{"compound": "MgHf3N (110)", "space_group": "Cmcm", "system": "6.3 Å film", "method": "GGA-PBEsol", "surface energy σ [J m⁻²]": 2.22}